Computed values

Crystal, System, Method, Remark, Result
Si₃₆N₂₂C₂₈H₅₄ model of a-SiCN:H at 39 at% H, "reaction Si-H + H2O → Si-OH + H2 of one molecule with one Si-H bond, at one 1.49 Å bond picked for a low transition state, with the attacked Si bonded to 1 H, 2 N and 1 C, and the leaving H to 1 Si, before the molecule comes", r²SCAN+rVV10, the glass is a bond-switching model, Bader effective charge of the Si being attacked 2.89 e; Bader charge on the leaving H atom -0.69 e
hydrogenated amorphous silicon carbonitride (SiCN:H) with 21% H (modelled as Si46N32C26H28), "reaction Si-N + NH3 → Si-NH2 + H-N of one molecule with one Si-N bond, at one 1.73 Å bond picked as typical, with the attacked Si bonded to 1 H, 2 N and 1 C, and the leaving N to 3 Si at angles of 123° and 126° to the bond, at the transition state", r²SCAN+rVV10, the glass is a bond-switching model; the attacked bond doesn't fully break, Bader effective charge of the Si being attacked 2.95 e; Bader charge on the leaving N atom -2.20 e; atoms-in-molecules (AIM) net charge of the molecule's nitrogen -1.55 e; Bader charge on the transferred H atom 0.50 e
organosilicate glass (SiCOH) with two methyl groups to three Si (modelled as Si27C18O45H54), "reaction Si-O + H2 → Si-H + H-O of one molecule with one Si-O bond, at one 1.64 Å bond picked as typical, with the attacked Si bonded to 3 O and 1 C, and the leaving O to 2 Si at an angle of 138° to the bond, before the molecule comes", r²SCAN+rVV10, the glass is a bond-switching model, Bader effective charge of the Si being attacked 3.15 e; Bader charge on the leaving O atom -1.65 e
a-Si₄O₅N₂, "reaction Si-N + HF → Si-F + H-N of one molecule with one Si-N bond, at one 1.62 Å bond picked for a low transition state, with the attacked Si bonded to 3 N and 1 O, and the leaving N to 2 Si at an angle of 142° to the bond, in the product", r²SCAN+rVV10, a learned potential made the glass; the attacked bond doesn't fully break, Bader effective charge of the Si being attacked 3.18 e; Bader charge on the leaving N atom -1.97 e; atoms-in-molecules (AIM) net charge of the molecule's fluorine -0.88 e; Bader charge on the transferred H atom 0.44 e
hydrogenated amorphous silicon carbide (SiC:H) with 42% H (modelled as Si40C44H60), "reaction Si-Si + NH3 → Si-NH2 + H-Si of one molecule with one Si-Si bond, at one 2.33 Å bond picked as typical, with the attacked Si bonded to 1 H, 1 C and 2 Si, and the leaving Si to 3 C and 1 Si at angles of 99°, 103° and 114° to the bond, with the molecule beside it, before it reacts", r²SCAN+rVV10, the glass is a bond-switching model; other bonds change too, Bader effective charge of the Si being attacked 0.92 e; Bader charge on the leaving Si atom 1.88 e; atoms-in-molecules (AIM) net charge of the molecule's nitrogen -1.20 e; Bader charge on the transferred H atom 0.39 e
organosilicate glass (SiCOH) with 25% of its bridges as Si-CH₂-Si (Si₃₂C₁₆O₄₈H₃₂ model), "reaction Si-C + NH3 → Si-NH2 + H-C of one molecule with one Si-C bond, at one 1.87 Å bond picked as typical, with the attacked Si bonded to 2 O and 2 C, and the leaving C to 2 H and 2 Si at angles of 108°, 108° and 120° to the bond, before the molecule comes", r²SCAN+rVV10, the glass is a bond-switching model, Bader effective charge of the Si being attacked 3.03 e; Bader charge on the leaving C atom -1.44 e
bond-switch-generated a-SiO₂ of normal density, "reaction Si-O + HF → Si-F + H-O of one molecule with one Si-O bond, at one 1.64 Å bond picked for a low product, with the attacked Si bonded to 4 O, and the leaving O to 2 Si at an angle of 143° to the bond, with the molecule beside it, before it reacts", r²SCAN+rVV10, the glass is a bond-switching model, Bader effective charge of the Si being attacked 3.26 e; Bader charge on the leaving O atom -1.63 e; atoms-in-molecules (AIM) net charge of the molecule's fluorine -0.78 e; Bader charge on the transferred H atom 0.75 e
a-Hf₂Si₂O₅N₂, "reaction Si-O + HF → Si-F + H-O of one molecule with one Si-O bond, at one 1.64 Å bond picked for a low transition state and for a low product, with the attacked Si bonded to 3 O and 1 N, and the leaving O to 1 Si and 2 Hf at angles of 90° and 138° to the bond, at the transition state", r²SCAN+rVV10, a learned potential made the glass; other bonds change too; the attacked bond doesn't fully break, Bader effective charge of the Si being attacked 3.18 e; Bader charge on the leaving O atom -1.52 e; atoms-in-molecules (AIM) net charge of the molecule's fluorine -0.81 e; Bader charge on the transferred H atom 0.71 e